Calculated properties

## Ti5MoN6 (C2/m), (100) face, 8.9 Å thick layer
DFT-r2SCAN results
mean NN distance: 2.045 angstrom
separation of the film's two opposite outermost atomic planes: 7.527 angstrom
minimum interatomic distance: 1.984 angstrom

## AuZn (P63/mmc), (10-10) surface, 3.4 Å film
DFT-PBEsol results
WF: 4.31 eV

## Ba2H3NO6 (P-62m), Y_Ba, substituted fraction x = 1/4
DFT-PBEsol results
a-axis lattice constant: 6.631 angstrom
lattice constant c: 3.665 angstrom
mean distance between the dopant and its 15 nearest neighbours: 2.586 angstrom
relative change in mean atomic volume: -9.671 %

## SnSSe (P63mc), freestanding sheet, 2 monolayers
HSE06@PBE results
remark: doubtful
CBM depth below vacuum: 5.38 eV